Within DFT (r2SCAN), Re segregated at the Σ5 (210)[001] symmetric tilt grain boundary in fcc Cu (Cu substitutional site, 2.6 Å off the boundary plane, 1 solute/0.86 nm²) (remark: this method missed its lab check) is found to have a segregation energy from a substitutional site in bulk Cu (negative if bound) of -0.08 eV.